{"formula": "SiO2(101) (α-cristobalite, 4.9 single silanols/nm²)", "case": "band of the Hf-Cl stretch of Cl bonded to Hf (one mode per cell) at the reacting site after the step Hf-O-H* + HfCl4 → Hf-O-HfCl3* + HCl (earlier: HfCl4 binds at O-H and loses Cl as HCl, then H2O replaces the grafted group's Cl with OH, releasing HCl (three times)), cell covering 1.6 square nanometres", "xc": "r2SCAN+rVV10", "remark": "the product may have lower forms; less sure, as it couples to atoms that were held", "band composition (share of the assigned motion) [%]": 67}
{"formula": "Si(110) slab with H atoms on the remaining surface sites", "case": "band of the bend of SiH bonded to Si (one mode per cell) at the reacting site after the step Si2H5* → SiH* + SiH4(g) (at two bonded surface atoms (Si-Si2H5 and Si-H)), cell covering 1.3 square nanometres", "xc": "r2SCAN+rVV10", "remark": "the product may have lower forms", "band composition (share of the assigned motion) [%]": 73}